Within PET-OMat-S (machine-learned potential), Hg2Zn5S5Se2 (space group R3m) is found to have a shear modulus (Hill average) of 25.41 GPa, a Young's modulus (Hill average) of 66.54 GPa, an elastic constant C11 of 95.14 GPa, an elastic constant C12 of 38.99 GPa, an elastic constant C13 of 36.13 GPa and an elastic constant C33 of 111.9 GPa.
Within DFT (PBEsol), CsSnI2Br perovskite (space group P4/mmm) is found to have a shear modulus (Hill average) of 8.88 GPa, a Young's modulus (Hill average) of 23.13 GPa, a highest zone-centre vibration of the computed cell of 74.25 cm⁻¹, a Poisson's ratio (Hill average) of 0.302, a longitudinal speed of sound in a polycrystal of 2.652 km/s and a transverse speed of sound in a polycrystal of 1.413 km/s.
Within PET-OMat-S (machine-learned potential), Mn4CuTe8 (space group F-43m) is found to have a shear modulus (Hill average) of 14.23 GPa, a Young's modulus (Hill average) of 37.29 GPa, an elastic constant C11 of 51.76 GPa, an elastic constant C12 of 23.27 GPa, an elastic constant C44 of 14.22 GPa and a Poisson's ratio (Hill average) of 0.310.
Within CHGNet 0.3.0 (machine-learned potential), Ba3Mn2O5 (space group Immm) (remark: doubtful: it relaxed to a cell whose proportions differ from the given one's by over 8%) is found to have a shear modulus (Hill average) of 27.63 GPa, a Young's modulus (Hill average) of 72.99 GPa, a Poisson's ratio (Hill average) of 0.321, a longitudinal speed of sound in a polycrystal of 4.337 km/s, a transverse speed of sound in a polycrystal of 2.227 km/s and an elastic Debye temperature of 283.7 K.
Within PET-OMat-S (machine-learned potential), Ru3Ni (space group P4/mmm) is found to have a shear modulus (Hill average) of 141.2 GPa, a Young's modulus (Hill average) of 358.8 GPa, an elastic constant C11 of 479.6 GPa, an elastic constant C12 of 110.8 GPa, an elastic constant C13 of 207.2 GPa and an elastic constant C33 of 342.9 GPa.
CdHg2ZnS4 (space group P3m1) was studied in DFT (PBEsol), where its shear modulus (Hill average) equals 18.51 GPa, its Young's modulus (Hill average) equals 50.57 GPa, its elastic constant C11 equals 84.75 GPa, its elastic constant C12 equals 51.09 GPa, its elastic constant C13 equals 46.44 GPa and its elastic constant C33 equals 112.4 GPa.
Within DFT (PBEsol), ZnSc2GeN4 (space group I-42m) (on the lattice of ZnIn2GeN4) is found to have a shear modulus (Hill average) of 50.67 GPa, a Young's modulus (Hill average) of 134.7 GPa, an elastic constant C11 of 168.3 GPa, an elastic constant C12 of 117.3 GPa and an elastic constant C13 of 106.3 GPa.
C20H10Br8O4 (space group P-1) was studied in SevenNet-l3i5+D3(BJ) (machine-learned potential) (remark: doubtful: it relaxed to a cell whose proportions differ from the given one's by over 8%), where its shear modulus (Hill average) equals 3.47 GPa, its Young's modulus (Hill average) equals 9.05 GPa and its Poisson's ratio (Hill average) equals 0.303.
Al3CoNi (space group P3m1) (on the lattice of Al3NiPt) was studied in PET-OMat-S (machine-learned potential), where its shear modulus (Hill average) equals 61.87 GPa, its Young's modulus (Hill average) equals 150.1 GPa, its elastic constant C11 equals 165.6 GPa, its elastic constant C12 equals 52.58 GPa, its elastic constant C13 equals 40.75 GPa and its elastic constant C33 equals 184.4 GPa.
Within PET-MAD-S 1.6 (machine-learned potential), Mg2PbF6 (space group P-31m) is found to have a shear modulus (Hill average) of 38.25 GPa, a Young's modulus (Hill average) of 98.03 GPa, an elastic constant C11 of 120.1 GPa, an elastic constant C12 of 55.12 GPa, an elastic constant C13 of 48.10 GPa and an elastic constant C33 of 130.0 GPa.
Ag2InGaTe4 (space group I-42m) was studied in DFT (PBEsol), where its shear modulus (Hill average) equals 15.30 GPa, its Young's modulus (Hill average) equals 41.40 GPa, its elastic constant C11 equals 59.05 GPa, its elastic constant C12 equals 40.32 GPa, its elastic constant C13 equals 40.75 GPa and its elastic constant C33 equals 60.49 GPa.
Within EAM (force field), Zr4FeNi (space group I422) (remark: doubtful: it relaxed to a cell whose proportions differ from the given one's by over 8%) is found to have a shear modulus (Hill average) of 36.89 GPa, a Young's modulus (Hill average) of 100.7 GPa, an elastic constant C11 of 150.4 GPa, an elastic constant C12 of 124.8 GPa, an elastic constant C13 of 101.3 GPa and an elastic constant C33 of 167.3 GPa.
Within vdW-DF, SnZrBr6 (space group C2/m) is found to have a shear modulus (Hill average) of 7.21 GPa, a Young's modulus (Hill average) of 18.42 GPa and a Poisson's ratio (Hill average) of 0.278.
ordered Ta0.5Nb0.5C (space group C2/m) (C2/m order) was studied in PET-OMAD-S (machine-learned potential), where its shear modulus (Hill average) equals 146.6 GPa, its Young's modulus (Hill average) equals 376.4 GPa, its highest zone-centre vibration of the computed cell equals 688.0 cm⁻¹, its energy relative to the Cm order equals 1.079 meV/atom, its Poisson's ratio (Hill average) equals 0.284 and its longitudinal speed of sound in a polycrystal equals 6.567 km/s.
TaPtGe (space group Pnma) was studied in PET-OMat-S (machine-learned potential), where its shear modulus (Hill average) equals 55.78 GPa, its Young's modulus (Hill average) equals 152.3 GPa, its Poisson's ratio (Hill average) equals 0.365, its longitudinal speed of sound in a polycrystal equals 4.157 km/s, its transverse speed of sound in a polycrystal equals 1.915 km/s and its elastic Debye temperature equals 253.2 K.
Within SevenNet-l3i5 (machine-learned potential), double perovskite strontium aluminum niobate is found to have a shear modulus (Hill average) of 92.33 GPa, a Young's modulus (Hill average) of 233.9 GPa, an elastic constant C11 of 267.9 GPa, an elastic constant C12 of 116.9 GPa, an elastic constant C44 of 105.6 GPa and a Poisson's ratio (Hill average) of 0.267.
Within MEAM (force field), Mn3CoNi12 (space group P4/mmm) is found to have a shear modulus (Hill average) of 76.34 GPa, a Young's modulus (Hill average) of 200.7 GPa, an elastic constant C11 of 247.1 GPa, an elastic constant C12 of 146.8 GPa, an elastic constant C13 of 147.0 GPa and an elastic constant C33 of 246.8 GPa.
cubic perovskite TlNiF3 (space group Pm-3m) was studied in MACE-MPA-0 (machine-learned potential) (remark: not the ground state), where its shear modulus (Hill average) equals 32.92 GPa, its Young's modulus (Hill average) equals 85.71 GPa, its elastic constant C11 equals 111.2 GPa, its elastic constant C12 equals 52.36 GPa, its elastic constant C44 equals 35.48 GPa and its Poisson's ratio (Hill average) equals 0.301.
Ba3SiO (space group Pm-3m) was studied in MACE-MPA-0 (machine-learned potential), where its shear modulus (Hill average) equals 22.74 GPa, its Young's modulus (Hill average) equals 58.30 GPa, its elastic constant C11 equals 86.51 GPa, its elastic constant C12 equals 23.47 GPa, its elastic constant C44 equals 18.24 GPa and its Poisson's ratio (Hill average) equals 0.282.
Within PET-OMat-S (machine-learned potential), VAg8 (space group I4/mmm) is found to have a shear modulus (Hill average) of 22.73 GPa, a Young's modulus (Hill average) of 62.61 GPa, an elastic constant C11 of 121.3 GPa, an elastic constant C12 of 55.90 GPa, an elastic constant C13 of 79.03 GPa and an elastic constant C33 of 93.74 GPa.
Within SevenNet-0 (machine-learned potential), SrAg2SnS3Se (space group P21) is found to have a shear modulus (Hill average) of 9.70 GPa, a Young's modulus (Hill average) of 26.09 GPa, a highest zone-centre vibration of the computed cell of 305.4 cm⁻¹, an energy relative to the P1 order of -1.171 meV/atom, a Poisson's ratio (Hill average) of 0.346 and a longitudinal speed of sound in a polycrystal of 2.908 km/s.
Y2Ni2CGe2 (space group C2/m) was studied in MACE-MPA-0 (machine-learned potential), where its shear modulus (Hill average) equals 53.28 GPa, its Young's modulus (Hill average) equals 137.6 GPa, its Poisson's ratio (Hill average) equals 0.291, its longitudinal speed of sound in a polycrystal equals 5.245 km/s, its transverse speed of sound in a polycrystal equals 2.847 km/s and its elastic Debye temperature equals 372.8 K.
MnCu4Hg5 (space group P4/mmm) was studied in PET-OMat-S (machine-learned potential), where its shear modulus (Hill average) equals 20.20 GPa, its Young's modulus (Hill average) equals 56.20 GPa, its elastic constant C11 equals 95.44 GPa, its elastic constant C12 equals 80.04 GPa, its elastic constant C13 equals 81.52 GPa and its elastic constant C33 equals 97.06 GPa.
CdSnHg4Zn2Te8 (space group Cm) was studied in PET-OMat-S (machine-learned potential), where its shear modulus (Hill average) equals 7.16 GPa, its Young's modulus (Hill average) equals 19.47 GPa, its Poisson's ratio (Hill average) equals 0.359, its longitudinal speed of sound in a polycrystal equals 2.246 km/s, its transverse speed of sound in a polycrystal equals 1.054 km/s and its elastic Debye temperature equals 107.8 K.